First-principles data

Compound & System & Theory & Remark & ⁶⁷Zn quadrupole coupling constant (C_Q) [MHz] \\
\hline
InGaZnO$_4$ (amorphous) & Zn atom (bonded to 5 O; to 4 O without the defect; 2.16 Å from the defect) at interstitial H (charge -1; as a hydroxyl; nearest metals Zn at 2.2 Å, Ga at 2.4 Å, Ga at 2.6 Å, In at 2.7 Å and Ga at 3.1 Å) & LAK on r²SCAN geometries & such values missed their lab check; a learned potential made the glass; the structure isn't a minimum in HSE06; metals trap two of the electrons, and in HSE06 such forms are almost never as stable as charge +1; includes a lasting rearrangement of the glass & 22.2 \\